First-principles data

crystal  symmetry  system  theory  electron affinity χ [eV]
ZnScInSe3  Cmcm  (010) facet, top layer a half layer of In, then 2 Se, from the bulk band edges  HSE06  2.79
Ba3In2(PO4)4  P2_1/c  (100) facet, top layer O (out of PO), then O, P (out of PO) and O, from the bulk band edges  r²SCAN  4.21
Cu3Cr4(PO4)6  P-1  (010) surface, ending in O over CrO2, from the bulk band edges  r2SCAN+U  5.85
BiNiTeO6  P-31c  (10-12) facet, top layer 2 O, then 2 O and NiTe, from the bulk band edges  HSE06  5.63
K4HgAs2  R-3m  (10-11) facet, top layer K, then K and As, from the bulk band edges  r2SCAN+rVV10  1.33
Ba2GeTe2Se2  P2_1/m  (10-1) facet, top layer Ba, then Te, from the bulk band edges  HSE06  2.87
strontium arsenate  R-3m  (0001) facet, top layer Sr, then 3 O, from the bulk band edges  r²SCAN  -0.11
BaSr3O4  Cmmm  (010) facet, top layer BaSrO2, then Sr2O2, from the bulk band edges  r²SCAN  0.06